Simulation summary

- FeRu5Ga6 in Immm: DFT-r2SCAN Fe 3d PDOS per atom integrated over occupied states 6.5, occupied Fe 3d band centre relative to E_F -3.42 eV, Ru 4d PDOS per atom integrated over occupied states 7.5, occupied Ru 4d band centre relative to E_F -2.27 eV, Ga 4s PDOS per atom integrated over occupied states 1.0, occupied Ga 4s band centre relative to E_F -7.67 eV
- MgAl2(PO4)2(OH)2·8H2O in #2: DFT-r2SCAN Al 3p PDOS per atom integrated over occupied states 0.7, Al 3p-band center vs. VBM (occupied states) -4.77 eV, H 1s PDOS per atom integrated over occupied states 0.4, H 1s-band center vs. VBM (occupied states) -6.71 eV, P 3p PDOS per atom integrated over occupied states 1.1, P 3p-band center vs. VBM (occupied states) -4.94 eV
- NbS2 in #166: r²SCAN+rVV10 Nb 4d PDOS per atom integrated over occupied states 4.0, S 3p PDOS per atom integrated over occupied states 4.4, occupied S 3p band centre relative to E_F -3.73 eV
- BaCrS3 in #194: DFT-r2SCAN Ba 5p PDOS per atom integrated over occupied states 6.0, occupied Ba 5p band centre relative to E_F -12.51 eV, Cr 3d PDOS per atom integrated over occupied states 4.8, occupied Cr 3d band centre relative to E_F -2.45 eV, S 3p PDOS per atom integrated over occupied states 4.8, occupied S 3p band centre relative to E_F -2.40 eV